Calculated properties

Si–Si scission by aqueous NH<sub>4</sub>⁺/HF<sub>2</sub>⁻ in Si(SiH<sub>3</sub>)F<sub>2</sub>-SiH<sub>3</sub> (Si cluster model) (3 further explicit waters, etchant at 1 mol/L, its parts already together, an alternative to the lowest path found, associative path) was studied in PBE0-D3(BJ)/SMD//B3LYP-D4 (remark: this method missed its lab check; rough, as a constrained structure stands in for a saddle), where its ΔG‡ at 25 °C (maximum rise in G from the reactants or any prior minimum) equals 78.5 kJ/mol.
Within r2SCAN+rVV10//rev-vdW-DF2, hexagonal RuB (ruthenium boride) (space group P-6m2, hexagonal) (remark: not checked against measurements) is found to have a harmonic formation enthalpy at 298 K of -0.367 eV atom⁻¹.